Simulation summary

Li and Y co-doped wurtzite ZnO (16.7% and 16.7% of cation sites, respectively), σ = 0, single SQS configuration, Zn₃₂Li₈Y₈O₄₈ | r²SCAN+rVV10 (remark: not checked against measurements) | ε_11^S (static, ⊥ c): 10.01 | c-axis static dielectric constant, strain-clamped: 12.67
amorphous SiO₂ with a methylated surface, used as a model of SiOCH, having 2.8 Si-CH₃ and 1.4 OH per square nanometer, reaction Mo(CO)6 → Mo(CO)5* + CO, cell footprint 1.45 nm², gas pressure set to 10 Pa | transition-state theory on optB88-vdW//r²SCAN+rVV10 (remark: r2SCAN+rVV10 missed its lab check on sticking probabilities; one patch of a glass that a learned potential made; the slab may have a lower form) | common logarithm of the net per-site reaction rate in s⁻¹ at 150 °C, competition from other reactions ignored: -6.8 | common logarithm of the net per-site reaction rate in s⁻¹ at 250 °C, competition from other reactions ignored: -5.4 | common logarithm of the net per-site reaction rate in s⁻¹ at 350 °C, competition from other reactions ignored: -4.4 | common logarithm of the net per-site reaction rate in s⁻¹ at 450 °C, competition from other reactions ignored: -3.7
silicon-doped Hf₀.₅Zr₀.₅O₂, monoclinic P21/c polymorph, 6.25% cation-site doping, coherent with the (111) plane of the polar phase at -1% biaxial strain, in its own most stable orientation, one SQS supercell (Hf₁₅Zr₁₅Si₂O₆₄) | PBEsol (remark: not checked against measurements; the monoclinic phase is strongly distorted) | smallest of the three pseudocubic lattice parameters: 5.023 angstrom | median of the three pseudocubic lattice parameters: 5.154 angstrom | maximum pseudocubic lattice parameter: 5.376 angstrom
otherwise H-covered Si(001)-2×1 at ε∥ = −3.0%, reaction Cl* + H* → HCl(g) (recombinative desorption; both atoms leave one Si atom) with both atoms from the first of two neighbouring top atoms that aren't dimerised (SiH-Cl and SiH-H), 2.22 nm² supercell | ωB97M-V//r²SCAN+rVV10 with a CCSD(T) cluster correction (remark: r2SCAN+rVV10 missed its lab check on barriers) | forward reaction barrier, E_a,fwd: 2.89 eV | E_b,rev referenced to the adsorbed products: 0.63 eV
one V atom on free-standing monolayer 1T-SnS2 with one S vacancy in the upper face, where it lands from above, in a periodic sheet of 47 atoms | HSE06+rVV10 on r²SCAN+rVV10 geometries | highest occupied eigenvalue aligned to the electrostatic vacuum potential on the atom's side: -6.46 eV | LUMO level, with the atom-side vacuum level as zero: -4.95 eV
gaseous HfF2(NMe2)2, name: bis(dimethylamido)difluorohafnium | ωB97M-V//ωB97X-D3(BJ) (remark: not checked against measurements; the ion is at best metastable; a dipole-bound anion wouldn't show in this basis) | electron affinity (adiabatic): -0.18 eV
amorphous WO₃ surface bearing 4.1 OH groups per square nanometer, a model of the native oxide on W metal, reaction O-H* + MoCl5 → O-MoCl4* + HCl at a full inhibitor layer of (dimethylamino)trimethylsilane (bound by SiMe3(NMe2) + H* → SiC3H9* + C2H7N; 2.7 per nm²), surface cell area 1.46 nm² | HSE06-D3(BJ)//r²SCAN+rVV10 (remark: not checked against measurements; from a constrained structure, not a true saddle; its electronic state is in doubt; may be too low, as electrons probably enter the slab's coarsely sampled conduction band; one patch of a glass that a learned potential made; the true top may be higher) | energy of the transition state with respect to the separated reactants: 2.00 eV | barrier height measured from the adsorbed state: 2.64 eV | ΔE_TS = E_TS(with inhibitor) − E_TS(without inhibitor), best site on each surface: 2.25 eV
wurtzite Al0.67Sc0.33N with Be on 18.8% of the cation sites and compensating vacancies on 6.25% of the N sites, stress-free, one quasi-random Al23Sc16Be9N45 cell | LDA | ε_11^S (static, ⊥ c): 10.28 | c-axis static dielectric constant, strain-clamped: 16.94
bare Ru(0001) slab, Cl atom (in Cl4Ta; bonded to Ta) of the adsorbed product of the step TaCl5 → TaCl4* + Cl*, adsorbed at an areal density of 0.99/nm² | RPBE ΔSCF on r²SCAN+rVV10 geometries (remark: not checked against measurements; the product may have lower forms) | Cl 2p3/2 BE shift (adsorbate-free surface's work function added, ref. average of the inequivalent Ta-bonded Cl atoms in TaCl₅ gas): -2.47 eV
the reaction N2H4* → NH2NH* + H* on Mo(110) precovered with 10.7 O per nm², 1.12 nm² cell | r²SCAN+rVV10//rev-vdW-DF2 (remark: the same calculation in rev-vdW-DF2 missed its lab check on clean surfaces' barriers; the layer has a lower arrangement that the search missed; the barrier may be too high, as the path starts above the reactants' lowest state) | activation barrier relative to the adsorbed reactant: 1.06 eV | E_TS(covered) − E_TS(clean), both relative to the gas phase: 0.23 eV
Al on Mo's site in amorphous Mo2C, mean over sites | r²SCAN (remark: not checked against measurements; a learned potential made the glass) | E_sub (vs. bulk Al and bulk Mo): -0.16 eV
gas-phase dissociation MoMe(CO)3⁺ → Mo(CO)3⁺ + CH3 | ωB97M-V//ωB97X-D3(BJ) (remark: not checked against measurements) | 0 K dissociation energy: 2.34 eV